DFT results

| crystal | space group | system | theory | remark | result |
|---|---|---|---|---|---|
| Ge-substituted rutile TiO2 (1 Ge_Ti per 8-f.u. cell) | - | (101) film clamped to the lattice of IrO2, space group P-1, the ideal rutile cell's axes, single domain at 0 K and fixed strain | PBEsol | the same calculation in r2SCAN+rVV10 missed its lab check; undoped rutile TiO2 comes out much too soft | mean static permittivity 145; static permittivity normal to the film 178; static permittivity along a 144; static permittivity along b 111; static permittivity along c 181 |
| MgO | Fm-3m | vacancy of Mg next to interstitial H, charge +1, spin 1, about Cs symmetry, nucleus: O with 6 Mg at 2.08 to 2.14 Å, 2.94 Å from the atom with the most spin, mean of 4 alike | DD-PBE0 on HSE06 geometries | HSE06, which gave the structure, may spread the hole too far | isotropic ¹⁷O hyperfine coupling a -1.17 MHz; axial ¹⁷O hyperfine coupling b (A∥ = a + 2b) -2.19 MHz; quadrupole coupling eQVzz/h of ¹⁷O -0.68 MHz; net spin on the atom (in its Voronoi cell) 0.023 electrons |
| amorphous InGaZnO_x (In/Ga/Zn molar ratio 2/1/2) | - | Ga atom (bonded to 4 O; 3.22 Å from the defect) at interstitial H (charge -1; as a hydroxyl; nearest metals Zn at 2.4 Å, Zn at 2.4 Å, Zn at 2.6 Å, In at 2.9 Å and In at 3.0 Å) | r²SCAN | not checked against measurements; a learned potential made the glass; it may ionize in a larger cell; metals trap two of the electrons, and in HSE06 such forms are almost never as stable as charge +1; includes a lasting rearrangement of the glass; without the cell's charged background, about 0.2 eV higher per unit of positive charge; with the core hole its sign may differ | initial-state Ga 1s binding-energy shift (relative to its element's mean in the defect-free film) -0.14 eV; initial-state Ga 1s binding-energy shift (relative to the same atom without the defect) 0.09 eV |
| bare (100) face of TiN | - | reaction IiPr → C9H15N2* + H* (by C-H scission, with the H going to the surface's N; IiPr = 1,3-diisopropylimidazol-2-ylidene), 1.16 nm² cell | optB88-vdW//r2SCAN+rVV10 | not checked against measurements | reaction energy (from the separated reactants to the adsorbed products) -0.85 eV |
| P on Se's site in free-standing monolayer PdSe2 (pentagonal) | - | - | HSE06 | a hybrid suits the metal reservoir poorly; not checked against measurements | formation energy when neutral (from black P and solid Se) 0.69 eV |
| bare Mo(110) surface | - | reaction Mo(CO)6 → Mo(CO)5* + CO* at a full inhibitor layer of trimethylamine (bound by NMe3 → C3H8N* + ½ H2; 3.3 per nm²), 1.54 nm² cell | r2SCAN+rVV10 | - | Bader charge of the reacting C atom at the transition state 0.16 e |
| dehydrated a-SiO2 (strained, exposed Si sites, 1.4 free OH nm⁻²) | - | surface Si atom (bonded to 4 O, and to O of the adsorbate; 1.4 Å below the adsorbate-free surface's top heavy atom) beside intact adsorbed RuO4, coverage 0.69 per nm² | HSE06 ΔSCF on r2SCAN+rVV10 geometries | its lab check passed, but had no case like this; one small patch, and a learned potential made the glass; the surface is metastable, as it has a lower form | core-level Si 2p3/2 binding energy (from the vacuum level of the adsorbate-free surface, calibrated to one measured line) 109.51 eV; core-level Si 2p3/2 binding-energy shift (relative to the substrate's own line) 0.66 eV |
| the reaction Al(acac)Cl* → Al(acac)* + Cl* on Al-terminated RuAl(100) | - | acac: acetylacetonate | r2SCAN+rVV10//rev-vdW-DF2 | the same calculation in rev-vdW-DF2 missed its lab check; the saddle has no imaginary mode on a rigid slab | activation barrier from the adsorbed reactant 1.16 eV |
| amorphous gallium-zinc oxide (1:5 Ga:Zn) | - | H atom (neighbours Zn at 1.60 Å (which has 3 O), Zn at 1.70 Å (3 O); nearest O at 2.72 and 2.73 Å) at an O vacancy holding one H (charge 0; as H on metal; the missing O was bonded to 4 Zn; nearest metals Zn at 1.7 Å, Zn at 2.1 Å, Zn at 2.2 Å, Zn at 2.7 Å and Ga at 3.2 Å) | LAK on r2SCAN geometries | not checked against measurements; a learned potential made the glass; it may ionize in a larger cell; this form is never the stable one in HSE06 | isotropic ¹H hyperfine coupling 50.1 MHz; principal ¹H hyperfine value (smallest in size) 45.4 MHz; principal ¹H hyperfine value (middle in size) 45.5 MHz; principal ¹H hyperfine value (largest in size) 59.4 MHz |
| am-InGaZnO4 | - | Zn atom (neighbours O at 1.88, 1.99 and 2.02 Å; nearest metal Ga at 2.84 Å; 1.96 Å from the defect) at an O vacancy (charge +1; the missing O was bonded to 1 Ga and 3 Zn; nearest metals Ga at 1.6 Å, Zn at 2.0 Å, Zn at 2.7 Å, Zn at 2.8 Å and Ga at 3.6 Å) | r²SCAN | a learned potential made the glass; this form is never the stable one in HSE06 | net s spin on the atom (in its PAW sphere) 0.009 electrons; net p spin on the atom (in its PAW sphere) 0.027 electrons; net d spin on the atom (in its PAW sphere) 0.023 electrons |
| amorphous InGaZnO_x (In/Ga/Zn molar ratio 5/1/3) | - | O atom (bonded to 2 In and 1 Ga; 2.92 Å from the defect) at an O vacancy holding two H (charge 0; as two H on metals; the missing O was bonded to 3 In and 1 Zn; nearest metals In at 1.9 Å, In at 2.5 Å, In at 2.5 Å, Zn at 2.6 Å and In at 3.6 Å) | LAK on r2SCAN geometries | such values missed their lab check; a learned potential made the glass | quadrupole coupling C_Q of ¹⁷O 4.23 MHz |
| SnF4(001) surface | - | 1.65 nm² cell | HSE06-D3(BJ)//r2SCAN+rVV10 | - | highest occupied level of the slab (relative to vacuum) -12.55 eV; lowest unoccupied level of the slab (relative to vacuum) -6.61 eV |